Simulation summary

When BaSb₃ (C2/m) is calculated with r2SCAN+rVV10, the Ba a-axis RMS displacement at 298 K is 0.107 angstrom, the r.m.s. amplitude of vibration of barium parallel to the b axis at 298 K is 0.126 angstrom, the root-mean-square displacement of barium along the c axis at 298 K is 0.118 angstrom, the Sb a-axis RMS displacement at 298 K is 0.124 angstrom, the r.m.s. amplitude of vibration of antimony parallel to the b axis at 298 K is 0.118 angstrom and the root-mean-square displacement of antimony along the c axis at 298 K is 0.120 angstrom.